Simulation summary

An In atom (bonded to 6 O at 2.05 to 2.42 Å) in underdense amorphous InGaZnO4 of density 5.53 g/cm³ (defect-free quenched configuration #5) was studied in HSE06 on r²SCAN geometries (remark: such values missed their lab check, which had only other elements; a learned potential made the glass), where its ¹¹⁵In NQCC (C_Q) equals 179 MHz.